compound, space group, system, theory, remark, calculated band gap [eV]
TiTaMn2, Fm-3m, -, DFT-PBEsol, -, 0.00
AlSnTe, R-3m, -, HSE06 with spin-orbit coupling, -, 0.09
vaterite-type YBO3, C2/c, -, DFT-HSE06, -, 7.19
Li2CdGe, P6_3/mmc, -, r²SCAN+D4, -, 0.00
Cr3Ni3Pd, Cm, -, DFT-r2SCAN, -, 0.00
Na2BeO2, Fmmm, -, DFT-HSE06, -, 4.73
Cu2O(SeO4), Fddd, -, DFT-r2SCAN, -, 1.05
PbHfSe3, Pnma, -, G0W0 with spin-orbit coupling, -, 1.76
Ba2NiTe3O12, R-3m, -, r²SCAN+U, -, 1.93
CaAl2F8, C2/m, -, DFT-HSE06, -, 9.27
Hf2N2S, Immm, -, QSGW, -, 3.99
Bi2Sb2S3, R-3m, -, r²SCAN+D4, without spin-orbit coupling, 0.00
La3RhS6, Pnnm, spin-restricted, r²SCAN+rVV10, -, 0.98
BaFe2O4, I4_1/a, -, DFT-HSE06, -, 2.10
Be19B2C9, R3m, -, r²SCANh, -, 1.26
LaPtSb, F-43m, -, QSGW, -, 0.69